DFT results

DFT (r2SCAN) predicts that HfCoGa2 (I4mm) has a width of the photon-energy interval showing hyperbolic behaviour of 0.00 eV, a C* value in CIELAB colour space of 1, a L* of 76, an a* (CIE 1976 L*a*b*) of 1, a CIE b* of -1 and a smallest eigenvalue of the plasma frequency tensor of 0.94 eV.
r2SCAN+rVV10 gives Cd3SbCl3 (Pm) a volume of 32.0 Å^3/atom.